DFT results

## SiCO₄ (C222₁, No. 20)
TM results
formation energy: -1.85 eV per atom

## SrCaAg₂Cu₂Si₄ (C222, No. 21)
BEEF-vdW results
formation energy: -0.26 eV per atom

## Ga₃PAsN (Imm2, No. 44)
optB88-vdW results
formation energy: -0.23 eV per atom

## Si₃GeCl₈ (Pm, No. 6)
DFT-LDA results
formation energy: -1.07 eV per atom